r²SCAN gives InGaAl3As5 (space group No. 44) a heat of formation of -0.54 eV/atom.
r²SCAN+D3(BJ) gives Rb2VCl3F (space group Immm) (remark: not the ground state) a heat of formation of -2.33 eV/atom.